Calculated properties

formula	system	functional	remark	energy relative to the wurtzite phase [meV per formula unit]
ZB Al0.67Sc0.33N:Be (Be on 6.25% of cation sites, compensating V_N on 2.08% of N sites)	zero pressure, one Al29Sc16Be3N47 SQS	DFT (LDA)	not checked against measurements	109.7
sphalerite-structure Al0.67Sc0.33N:B (4.17 at.% of cations)	zero pressure, one Al30Sc16B2N48 SQS	r2SCAN+rVV10	not checked against measurements	110.4
planar-constrained hexagonal h-Al0.83Sc0.17N with 16.7% of the cations replaced by Lu	zero pressure, one Al32Sc8Lu8N48 SQS	r2SCAN+rVV10	not checked against measurements	126.0
rs-GaN doped with 4.17 cation% Be and 4.17 anion% O	zero pressure, one Ga46Be2N46O2 SQS	DFT (LDA)	the same calculation in r2SCAN+rVV10 missed its lab check	848.3
rock salt GaN with Sc on 41.7% of the cation sites	stress-free, one quasi-random Ga28Sc20N48 cell	DFT (PBEsol)	the same calculation in r2SCAN+rVV10 missed its lab check	217.3
rock-salt AlN co-doped with 25 at.% Mg and 25 at.% Hf (cation basis)	zero pressure, one Al24Mg12Hf12N48 SQS	DFT (LDA)	the same calculation in r2SCAN+rVV10 missed its lab check	-62.8
rock-salt Al0.67Sc0.33N co-doped with 8.33 at.% Mg and 8.33 at.% Ti (cation basis)	zero pressure, one Al24Sc16Ti4Mg4N48 SQS	r2SCAN+rVV10	this method missed its lab check	0.4
rock-salt GaN co-doped with 12.5 at.% Mg and 12.5 at.% Si (cation basis)	zero pressure, one Ga36Mg6Si6N48 SQS	r2SCAN+rVV10	this method missed its lab check	718.0
layered hexagonal (held flat) GaN with Li on 2.08% of the cation sites and Zr on 4.17% of the cation sites	stress-free, one quasi-random Ga45Zr2LiN48 cell	r2SCAN+rVV10	not checked against measurements	411.5
planar-constrained hexagonal h-AlN with 8.33% of the cations replaced by Y	zero pressure, one Al44Y4N48 SQS	DFT (r2SCAN)	not checked against measurements	225.9
held-flat layered hexagonal Al0.83Sc0.17N with O on the anion sublattice (12.5% of sites) and compensating vacancies on the cation sublattice (4.17% of sites)	zero pressure, one Al38Sc8N42O6 SQS	DFT (PBEsol)	not checked against measurements	90.6
planar-constrained hexagonal h-Al0.83Sc0.17N with 12.5% of the cations replaced by La	zero pressure, one Al34Sc8La6N48 SQS	HSE06 on r2SCAN+rVV10 geometries	not checked against measurements	193.5